Formula & Symmetry & System & Theory & Surface energy [J/m²] \\
\hline
ZrNbB2 & Amm2 & (0 0 1) face & r²SCAN & 2.27 \\